First-principles data

crystal	symmetry	case	method	remark	result
KSbF6	P42/mcm	-	GGA-PBE	-	volume 18.4 Å³/atom
NaMnVF6	P42nm	+0.5% biaxial strain in the (001) plane	r²SCAN	doubtful: the run may have ended in a false, metastable or unconverged electronic or spin state	calculated band gap 0.00 eV
Ga<sub>4</sub>Al<sub>3</sub>N<sub>3</sub>As<sub>4</sub>	No. 160	-	GGA-PBEsol	-	calculated band gap 0.00 eV
Na2Cu2TeO6	C2/m	-	r²SCAN+rVV10	-	largest spin moment on one atom 0.650 μB